formula	symmetry	system	method	remark	substitution energy [eV]
SnGe7Se3Te5	Pm	S substituting for Te (site 2 of 5), 1 in 10	HSE06	doubtful: it includes the strain energy of another functional's geometry	-0.17
GaZnSc2	P4/mmm	Si substituting for Ga (Si_Ga), 1/8 substitution	r²SCAN+SOC	-	0.06